First-principles data

Crystal & System & Functional & Remark & Result \\
\hline
clean (110) surface of NiAl & surface Ni atom (bonded to 6 Al and 4 Ni, and to Si of the adsorbate; 0.1 Å below the adsorbate-free surface's top heavy atom) beside reacted SiCl4 (split into Cl3Si (on Al and Ni) and Cl (on Al and Ni)), coverage 1.08 per nm² & r2SCAN ΔSCF on r2SCAN+rVV10 geometries & its lab check passed, but had no case like this; other products may be lower & Ni 2p3/2 core-level binding energy (CLBE, Fermi-level reference, aligned to one measured peak) 853.55 eV; ΔBE(Ni 2p3/2) vs. the substrate peak 0.67 eV; initial-state component of the Ni 2p3/2 binding energy shift with respect to the substrate line 0.64 eV; Ni 2p3/2 core-level shift from the substrate line (final-state part only) 0.03 eV \\
clean NiSi(010) surface (indexed in Pnma with b as the shortest axis) & surface Ni atom (bonded to 5 Si, and to Al of the adsorbate; 0.1 Å below the adsorbate-free surface's top heavy atom) beside reacted AlMe3 (split into C2H6Al (on Ni and Si) and CH3 (on Si)), coverage 0.89 per nm² & PBEsol ΔSCF on r2SCAN+rVV10 geometries & its lab check passed, but had no case like this; the thin slab distorts; the surface is metastable, as it has a lower form; its calibration, in a metal, may not carry over; other products may be lower & Ni 2p3/2 core-level binding energy (CLBE, Fermi-level reference, aligned to one measured peak) 853.10 eV \\